DFT results

| Formula | System | Theory | Remark | Shortest bond length Si-Ti [Å] | Longest bond length Si-Ti [Å] | Shortest bond length Si-Si [Å] | Longest bond length Si-Si [Å] | Bond length Si-Al (to the adsorbate) [Å] |
|---|---|---|---|---|---|---|---|---|
| clean C54-TiSi₂(001) | surface Si atom (bonded to 4 Ti and 2 Si, and to Al of the adsorbate; 0.1 Å below the adsorbate-free surface's top heavy atom) beside intact adsorbed AlMe2Cl, coverage 0.64 per nm² | r2SCAN+rVV10 | the thin slab distorts; the surface is metastable, as it has a lower form; at best metastable, as a reacted form is lower | 2.49 | 2.82 | 2.55 | 2.62 | 2.45 |